At the r2SCAN+rVV10 level, Ru4Mn2Mo5Ta (I4mm) (remark: doubtful: it includes the strain energy of another functional's geometry) shows a mixing enthalpy with respect to P4/mmm Ta3MnRu2 and P4/mmm Mo3MnRu2 of 108.6 meV per atom.

According to r2SCAN+rVV10, Ru2MnMo2Ta (I4/mmm) (remark: doubtful: it includes the strain energy of another functional's geometry) has a mixing enthalpy with respect to P4/mmm Ta3MnRu2 and P4/mmm Mo3MnRu2 of 98.34 meV per atom.

At the HISS level, Ta2MoMnRu2 (I4mm) (remark: doubtful: it includes the strain energy of another functional's geometry) shows a mixing enthalpy with respect to P4/mmm Ta3MnRu2 and P4/mmm Mo3MnRu2 of 120.8 meV per atom.